We ran r2SCAN+rVV10 on Zr₃TaC₂ (P-3m1) (remark: doubtful: it includes the strain energy of another functional's geometry) and found that its ΔEf is -0.70 eV per atom.

We ran r2SCAN on TiSiO4 (I41/a) (+3% uniaxial strain along [110]) and found that its strain energy is 7.736 meV atom⁻¹ and its uniaxial stress (tension positive) is 9.434 GPa.